DFT results

formula  symmetry  case  method  atomic volume [Å³/atom]
TiTeHI  R3m, no. 160  -  r2SCAN+D3(BJ)  20.6
Ca₂PdNiZn  Imm2, no. 44  +1.5% biaxial strain in the (001) plane  PET-OMat-S (machine-learned potential)  20.9